First-principles data

compound & symmetry & method & density of states within about 0.2 eV of the Fermi level [states/eV per atom] \\
\hline
Sc$_{4}$C$_{2}$F$_{3}$ & P$\bar{3}$m1 & HSE06+D3(BJ) & 0.262 \\